Formula, Space group, Case, Method, Remark, E_f [eV/atom]
ZnCuMg4, "I422, No. 97", -, r2SCAN, -, -0.09
Ba3Ge4, "Immm, No. 71", -, PBEsol, -, -0.61
Pt7NiBa4P12, "P-1, No. 2", -, WC, doubtful: it includes the strain energy of another functional's geometry, -0.88
Al4Pt3Pd3Ca2, "Cmmm, No. 65", -, PBEsol, -, -0.95
BaRhCu2, R-3m, -, SCAN+rVV10, doubtful: it includes the strain energy of another functional's geometry, -0.10
Ta2CN, "P-6m2, No. 187", -, HSE06, doubtful: it includes the strain energy of another functional's geometry, -0.82
CoRhTa4, "P4/mcc, No. 124", -, PBEsol, -, -0.28
Ba2SiSe2S2, P21/m, -, PBEsol, -, -1.56
CoCuBaF6, "C2, No. 5", -, r2SCAN, doubtful: it includes the strain energy of another functional's geometry, -2.75
InPtF6, "C2/m, No. 12", -, PET-MAD-S 1.6 (machine-learned potential), doubtful: it includes the strain energy of another functional's geometry, -1.95
K3Cs3H4F2, "C2, No. 5", -, PET-MAD-S 1.6 (machine-learned potential), -, -1.13
Ba4SiGe, R-3m, -, PBEsol, -, -0.40
PbGe2Br6, "C2/m, No. 12", "2D slab, 1L", rVV10, -, -0.90
In6PAs5, "R3, No. 146", -, PET-OMAD-S+D3(BJ) (machine-learned potential), -, -0.13
SnZnPSb, "Cc, No. 9", -, HSE06, -, -0.16
Al3InAs2Sb2, "Cm, No. 8", -, PBEsol+D3(BJ), doubtful: it includes the strain energy of another functional's geometry, -0.12
In2BaO4, "P21/m, No. 11", -, HSE06, -, -2.01
CuHg2GaTe4, I-42m, -, PBEsol, -, -0.18
Cd2SnS2Se, P3m1, -, PET-OMat-S (machine-learned potential), -, -0.46
Pt2Ta2SiGe, "Pmn21, No. 31", -, r2SCAN, -, -0.59
PoSbBr, "P3m1, No. 156", -, LDA, -, -0.49
Ti5C4N, Immm, -, r2SCAN, -, -1.26
Sr8Te5Se, "C2/m, No. 12", -, r2SCAN, -, -1.74
Cd4HgS2Se3, Cm, -, r2SCAN, -, -0.65